DFT results

According to optB86b-vdW, Ta3Se2 [I4/mmm] has a V/N of 19.4 A^3/atom.

At the r²SCAN level, CoAl3O6 [R3, no. 146] shows an energy of the first peak relative to the first inflection point of 0.4 eV.

According to r2SCAN+U, InV3O9 [C2/c] has a modulus of rigidity (G) of 21 GPa and a modulus of elasticity of 52 GPa.

According to r²SCAN, K3SbS4 [Cmc2_1, no. 36] has an ε_elec from r2SCAN of 3.59.

According to r²SCAN, monoclinic V6C5 [C2/m, no. 12] has a smallest principal value of the phonon-limited resistivity tensor at 300 K of 25.39 micro-ohm cm.

According to r²SCAN, Ca3Al3SbSi2O14 [P321, no. 150] has a bulk modulus K of 118 GPa.

According to r²SCAN, CoPt2 [I4_1/amd, no. 141] has a V/N of 14.2 A^3/atom.

At the r2SCAN+rVV10 level, Zn5SeS4 [I-4m2] shows a V/N of 19.9 A^3/atom.